Computed values

The band of the Si-H stretch of SiH bonded to three Si (3 modes per cell) at the reacting site after the step SiH2Cl2(g) → SiHCl2* + H* (at two bonded surface atoms (bare Si and bare Si)) on otherwise H-passivated (110) surface of Si (cell area 1.3 nm²) was studied in DFT (PBEsol) (remark: not checked against measurements; the product may have lower forms; rough, from few k-points), where its total in-plane IR intensity per cell (both components added) equals 160 km/mol.